r2SCAN meta-GGA predicts that a (0001)-oriented surface of Bi1 O3 Sc1 in R-3 has a surface energy of 0.10 J/m2.

r²SCAN+rVV10 predicts that the (1-10) surface of PbSiF6 in P-1 has a surface energy of 0.43 J/m2.

r2SCAN meta-GGA gives a (10-14)-oriented surface of B2 Mg1 O6 Zr1 in R-3 a surface energy of 1.04 J/m2.

r²SCAN+rVV10 gives a (0001)-oriented surface of I3 P1 Sb2 Te3 in P31m a surface energy of 0.15 J/m2.

r2SCAN meta-GGA gives a (11-26)-oriented surface of Ga1 Ge1 P1 Si1 in R3m a surface energy of 1.10 J/m2.

r2SCAN meta-GGA predicts that a (1 0 -2)-oriented surface of O7 Si2 Zn3 in P21 has a surface energy of 0.71 J/m2.

r²SCAN+rVV10 predicts that a (1 0 -1)-oriented surface of F3 N1 O1 in Cc has a surface energy of 0.09 J/m2.

DFT (PBEsol) predicts that a (2 1 0)-oriented surface of In1 Nb6 Sb1 in Pm-3 has a surface energy of 2.15 J/m2.

r2SCAN meta-GGA gives a (3 0 1)-oriented surface of Cu1 Ge2 P3 in Imm2 a surface energy of 0.90 J/m2.

r2SCAN meta-GGA predicts that the (0001) surface of FeAl3N4 in P63mc (remark: may be polar) has a surface energy of 2.40 J/m2.

r2SCAN meta-GGA predicts that a (1 0 -1)-oriented surface of Mo1 Zr5 in C2/m has a surface energy of 1.69 J/m2.

r2SCAN meta-GGA predicts that the (110) surface of YBi3O6 in Ia-3 has a surface energy of 0.39 J/m2.

r2SCAN meta-GGA gives a (0 1 1)-oriented surface of K1 O3 V1 in Pma2 a surface energy of 0.24 J/m2.

r²SCAN+rVV10 predicts that a (1 1 0)-oriented surface of Ag1 Cs1 Se1 in Cmcm has a surface energy of 0.25 J/m2.

r²SCAN+rVV10 gives the (110) surface of chalcopyrite MgSnAs2 in I-42d a surface energy of 0.77 J/m2.

r²SCAN+rVV10 gives a (0 1 0)-oriented surface of Cs2 Te3 in Cmc21 a surface energy of 0.25 J/m2.

r2SCAN meta-GGA predicts that a (01-11)-oriented surface of Al6 La5 Nd1 O18 in P321 has a surface energy of 1.62 J/m2.

r2SCAN meta-GGA predicts that the (0001) surface of Ti4PdB6 in P-6m2 has a surface energy of 1.77 J/m2.

r2SCAN meta-GGA predicts that a (0 0 1)-oriented surface of ordered LiMg0.5Zn0.5Ti6N8 in P4/mmm has a surface energy of 1.28 J/m2.

r2SCAN meta-GGA predicts that the (121) surface of TiCoB4 in Pbam (no spin) has a surface energy of 2.36 J/m2.

r²SCAN+rVV10 gives a (0001)-oriented surface of ordered SnAs0.25P0.75 in R-3 a surface energy of 0.16 J/m2.

r2SCAN meta-GGA gives the (001) surface of Mn2GeTe4 in Pnma (remark: perhaps lowered by a distortion) a surface energy of 0.38 J/m2.

r2SCAN meta-GGA predicts that a (0 0 1)-oriented surface of N3 Y1 Zr2 in I4/mmm has a surface energy of 1.09 J/m2.

r2SCAN meta-GGA predicts that a (0 0 1)-oriented surface of ordered Ga0.75Al0.25P in I-42m has a surface energy of 1.24 J/m2.

r2SCAN meta-GGA gives a (0 1 0)-oriented surface of Ba1 Bi4 O15 Sn2 Ti2 in Cmc21 (remark: perhaps lowered by a distortion) a surface energy of 0.85 J/m2.

r2SCAN meta-GGA predicts that a (2 1 0)-oriented surface of Al1 Pt1 Ta6 in Pm-3 has a surface energy of 2.74 J/m2.

r2SCAN meta-GGA predicts that a (01-13)-oriented surface of Sb2 Sr1 Zn2 in P-3m1 has a surface energy of 0.47 J/m2.

r²SCAN+rVV10 predicts that a (1 1 0)-oriented surface of Cd1 Cs2 Sn1 in Cmcm has a surface energy of 0.31 J/m2.

r2SCAN meta-GGA predicts that a (1 1 1)-oriented surface of Ag2 Au1 Cu1 Li8 Sb4 in I-42m (remark: may be polar) has a surface energy of 0.54 J/m2.

r2SCAN meta-GGA gives a (3 1 0)-oriented surface of cubic perovskite SrTaO3 in Pm-3m a surface energy of 1.16 J/m2.

r2SCAN meta-GGA gives a (1 0 2)-oriented surface of Ca1 F1 Sr1 in P4/nmm a surface energy of 0.38 J/m2.

r2SCAN meta-GGA predicts that a (1 1 0)-oriented surface of Ga2 N4 Sn1 Zn1 in I-4 (remark: may be polar) has a surface energy of 1.98 J/m2.